DFT results

Zn3Ru (I4/mmm)
functional: r2SCAN
dip position in the reflection spectrum: 460 nm
reflectance at the dip: 41 %

InY2As (Cmcm)
functional: r²SCAN+rVV10
dip position in the reflection spectrum: 560 nm
reflectance at the dip: 36 %

AlGaAg (C2/m)
functional: r2SCAN
dip position in the reflection spectrum: 610 nm
reflectance at the dip: 72 %

SnCuTi (P6_3/mmc)
functional: r2SCAN
dip position in the reflection spectrum: 530 nm
reflectance at the dip: 41 %

Y3NiHg2In3 (P-62m)
functional: r2SCAN
dip position in the reflection spectrum: 500 nm
reflectance at the dip: 44 %

Mn2YBaO5 (P4/mmm)
functional: r²SCAN+U
dip position in the reflection spectrum: 720 nm
reflectance at the dip: 5 %

Sr2MnFeO6 (Fm-3m)
functional: r²SCAN+U
dip position in the reflection spectrum: 710 nm
reflectance at the dip: 7 %

ScPtZn4 (P6/mmm)
functional: r2SCAN
dip position in the reflection spectrum: 400 nm
reflectance at the dip: 39 %